Ir5 Pt1 (space group P4/mmm) by r²SCAN → theoretical E_g (with SOC) 0.00 eV
As4 Mn1 Pt3 Sr2 (space group P-4m2) by r²SCAN → theoretical E_g (with SOC) 0.00 eV
Cd1 Hg1 Rb2 Sb2 (space group P-6m2) by HSE06 → theoretical E_g (with SOC) 0.30 eV
La2 N3 Ta1 (space group C2/c) by HSE06 → theoretical E_g (with SOC) 0.00 eV
S3 Se1 Sn3 (space group Cmcm) by HSE06 → theoretical E_g (with SOC) 0.00 eV
Al3 Au8 Cu2 (space group Cmmm) by r²SCAN → theoretical E_g (with SOC) 0.00 eV
Mg1 Mn1 Pd1 Pt1 (space group I-4m2) by r²SCAN → theoretical E_g (with SOC) 0.00 eV
K2HgZnAs2 (space group P-6m2) by HSE06 → theoretical E_g (with SOC) 0.28 eV
In1 Te6 Zr3 (space group P2_1/m) by r²SCAN+rVV10 → theoretical E_g (with SOC) 0.00 eV
In1 Mn1 Ni1 Pt1 (space group F-43m) by r²SCAN → theoretical E_g (with SOC) 0.00 eV
ScRuAuZn (space group Pmmm) by r²SCAN → theoretical E_g (with SOC) 0.00 eV
Br7 Cu2 Tl3 (space group I4/mmm) by HSE06 → theoretical E_g (with SOC) 0.00 eV